DFT results

When F substituting for B in AlB2-type HfB2 (P6/mmm) (1 in 16) is calculated with LDA, the electronic density of states near the Fermi level (within about 0.4 eV) is 0.184 states/eV per atom.
We ran PBEsol on Li2RhGa (F-43m) and found that its reflectance R at λ = 589 nm is 67.38 %, its RI at 589 nm is 1.643, its extinction coefficient at 589 nm is 3.628 and its extinction coefficient at 193 nm is 1.164.
We ran HSE12s on a (110) surface slab of La2AlSi (film thickness ~10 Å, plane indexed on the ordered lattice, Y replacing the outermost La atoms) and found that its WF is 3.10 eV.
When the (10-10) face of Mg3Y3IrZn2 (P-62m) (thickness t = 12.3 Å) is calculated with r2SCAN+SOC, the electronic density of states near the Fermi level (within about 0.2 eV) is 0.957 states/eV per atom.
We ran PBEsol on the point defect Pb_In in a sheet of InSbSe3 (25% Pb doping) (remark: doubtful) and found that its WF is 5.21 eV.
When Fe5Pt6Ni (Cmmm) is calculated with HSE06, the electronic density of states near the Fermi level (within about 0.4 eV) is 0.313 states/eV per atom, the spin polarisation of the electronic states near the Fermi level is -38.36 % and the largest on-site spin moment is 3.664 Bohr magnetons.
We ran HSE06 on the (110) face of TiNbMoAl (P4mm) (thickness t = 4.6 Å) (remark: doubtful: it includes the strain energy of another functional's geometry) and found that its surface energy γ is 2.34 J m-2.
When the (11-20) face of Pt2Ag (P-3m1) (thickness t = 12.4 Å) is calculated with HISS, the WF is 4.83 eV.
When the neutral point defect Cs_i in Cs3CdCl5 (I4/mcm) (periodic cell with 36 atoms) is calculated with r2SCAN+D4, the total magnetization of the cell is 1 Bohr magnetons and the largest on-site spin moment is 0.291 Bohr magnetons.
When the (010) surface of ScBi3Se6 (P21/m) (6.0 Å film) is calculated with LDA, the IP is 5.24 eV.
We ran HSE06+D3 on an isolated sheet of CdCl2-type anhydrous magnesium chloride (4L) and found that its cleavage energy is 0.16 J m-2.
When the point defect Bi_Mo (site 1 of 2) in Mo2VSnS8 (P3m1) (substituted fraction x = 1/6) is calculated with SOGGA, the electronic density of states near the Fermi level (within about 0.4 eV) is 0.307 states/eV per atom, the spin polarisation of the electronic states near the Fermi level is -15.63 % and the largest on-site spin moment is 0.757 Bohr magnetons.
When Ti5Pd3 (P4/mmm) is calculated with r²SCAN, the electronic density of states near the Fermi level (within about 0.4 eV) is 0.865 states/eV per atom.
We ran r²SCAN on the (11-20) face of Y2CF2 (P-3m1) (thickness t = 7.3 Å) and found that its EA is 1.60 eV.
When Al5B20C2N23 (P1) (intermediate pair) is calculated with B3PW91 (remark: doubtful: it includes the strain energy of another functional's geometry), the defect–defect interaction energy (negative if attractive) is -0.575 eV.
When the (110) face of Rh2CoSe6 (C2/m) (thickness t = 7.2 Å) is calculated with HSE06, the WF is 5.47 eV.
When Pt substituting for Sc in delafossite ScCuO2 (R-3m) (1 in 7) is calculated with r²SCAN, the cell length a is 3.207 Å, the lattice parameter c is 17.14 Å, the mean distance between the dopant and its 6 nearest neighbours is 2.167 Å and the change in cell volume per atom is 0.060 %.
We ran WC on the point defect Pb_In in Nb4InGaB2 (P-6m2) (substituted fraction x = 1/4) (remark: doubtful: it includes the strain energy of another functional's geometry) and found that its substitution energy is 0.25 eV.
We ran r²SCAN on ZrRh8Sb2 (Immm) and found that its cell length a is 4.028 Å, its unit cell dimension b is 7.167 Å and its lattice parameter c is 12.23 Å.
We ran optB88-vdW on GaAlNAs (Cm) and found that its electronic density of states near the Fermi level (within about 0.4 eV) is 0.072 states/eV per atom.
When the (10-11) surface of V3Mn2Al2 (R-3m) (10.6 Å film) is calculated with PBEsol, the average nearest-neighbour interatomic distance is 2.375 Å, the slab thickness between the outermost nuclei is 9.966 Å and the shortest interatomic distance is 2.309 Å.
We ran MACE-MPA-0 (machine-learned potential) on Zn substituting for In in Ge2BiInTe5 (P3m1) (1 in 4) (remark: doubtful: it includes the strain energy of another functional's geometry) and found that its substitution energy is 0.10 eV.
When Rb2OsF6 (Fm-3m) is calculated with LDA, the electronic density of states near the Fermi level (within about 0.2 eV) is 0.883 states/eV per atom, the spin polarisation of the electronic states near the Fermi level is -100 % and the largest on-site spin moment is 1.530 Bohr magnetons.
When a neutral La vacancy (site 1 of 3) in La7Ir3 (P63mc) (40-atom cell, Ir-rich) is calculated with BLYP (remark: doubtful: it includes the strain energy of another functional's geometry), the defect formation energy is 1.07 eV.
When HfTaPt2Si2 (Pmn21) is calculated with PET-OMAD-S (machine-learned potential), the vt (polycrystal) is 2.428 km s⁻¹ and the Debye temperature derived from elastic moduli is 325.9 K.
When a neutral Ni-on-S antisite (next to 1 Co, 1 Cu and 2 Ni) in CuCoNiS4 (Imma) (28-atom cell, from the pure elements) is calculated with HSE06 (remark: doubtful: it includes the strain energy of another functional's geometry), the defect formation energy is 2.02 eV.
We ran HSE06 on the point defect Sr_Ba in BaSn3O4 (P-62c) (25% Sr doping) and found that its calculated max. energy gap near EF is 2.582 eV and its calculated energy gap between occupied and unoccupied states is 2.582 eV.
When the (110) face of LaCuIn2 (Cmcm) (thickness t = 8.3 Å) is calculated with rMS-RPBEl, the electronic density of states near the Fermi level (within about 0.2 eV) is 0.788 states/eV per atom.
We ran r²SCAN on CuAu2Te4 (C2/m) (remark: doubtful: it includes the strain energy of another functional's geometry) and found that its formation energy per atom is 0.02 eV per atom.
We ran PBEsol on Ag4Al3 (Fmmm) and found that its cell length a is 4.769 Å, its unit cell dimension b is 4.781 Å, its lattice parameter c is 19.78 Å, its theoretical density is 7.548 g/cc, its average nearest-neighbour interatomic distance is 2.711 Å and its mean nearest-neighbour (NN) distance of silver for a coordination number of 10 is 2.794 Å.
When YbRu2Ge2 (I4/mmm) is calculated with PBEsol, the electronic density of states near the Fermi level (within about 0.4 eV) is 3.157 states/eV per atom.
We ran r²SCAN on the (001) face of Zr2VN2 (C2/m) (thickness t = 11.0 Å) and found that its surface energy γ is 2.36 J m-2.